Computed values

When K1 La1 O6 Sn2 (space group Fm-3m) is calculated with DFT-r2SCAN, the E_f is -2.28 eV atom⁻¹.
When Ge1 Si2 (space group Imma) is calculated with Tersoff (force field), the min. optical phonon freq. at Γ (imag. as negative) is 159.7 1/cm.
When TaNb3Bi4 (space group Pmm2) is calculated with DFT-PBE, the electronic DOS in a window of about ±0.2 eV centered on the Fermi energy is 0.305 states/eV per atom.
When MgSnO2 (space group P4mm) is calculated with LAK, the calculated min. direct gap is 2.437 eV.
When calcium tungstate (space group I4_1/amd) is calculated with DFT-PBE, the elastic tensor component C33 is 131.4 GPa, the elastic tensor component C44 is 18.45 GPa, the polycrystalline Poisson's ratio ν (Hill average) is 0.343, the longitudinal sound speed in the polycrystalline material is 4.486 km s⁻¹, the v_t (polycrystal) is 2.193 km s⁻¹ and the Debye temperature from elastic wave velocities is 294.0 K. Measurements on CaWO4 (tetragonal, I41/a) find a Poisson's ratio of 0.299 (293 K, Hill average of single-crystal elastic constants), a longitudinal speed of sound of 4.697 km/s (293 K, Hill average of single-crystal elastic constants), a transverse speed of sound of 2.465 km/s (295 K, Hill average of single-crystal elastic constants) and a Debye temperature of 349.1 K (293 K, from elastic constants, Hill average of single-crystal elastic constants).
When Co1 Cu1 Ti2 (space group P4/mmm) is calculated with DFT-PBE, the electronic DOS in a window of about ±0.2 eV centered on the Fermi energy is 1.214 states/eV per atom, the ⟨v_F⟩ is 2.346 10⁵ m/s and the degree of spin polarisation around E_F is 6.24 %.
When ScIr6AsP3 (space group P-6) is calculated with SCAN, the electronic DOS in a window of about ±0.4 eV centered on the Fermi energy is 0.399 states/eV per atom.
We ran DFT-PBEsol on Hf2 N2 S1 (space group P6_3/mmc) and found that its min. optical phonon freq. at Γ (imag. as negative) is 53.46 1/cm, its average high-frequency dielectric constant is 8.878 and its n_avg (long-wavelength limit, mean over directions) is 2.979.
When BeCl2 (space group Ibam) (on the lattice of BeBr2) is calculated with r2SCAN+D4, the calculated band gap E_g is 6.94 eV.
We ran PBE+D3(BJ) on S7 Se1 W4 (space group Pm) (uniaxially strained by +1% along [010]) and found that its hole effective mass (harmonic mean over directions) is 0.642 m₀, its energy relative to the unstrained structure is 1.168 meV atom⁻¹ and its uniaxial stress σ (positive in tension) is 2.256 GPa.
We ran MACE-MPA-0 (machine-learned potential) on GaAlNAs (space group P3m1) and found that its average volume per atom is 16.2 Å³/atom.
When Al1 In1 O3 (space group Imma) is calculated with SevenNet-0 (machine-learned potential), the B_0 is 177 GPa.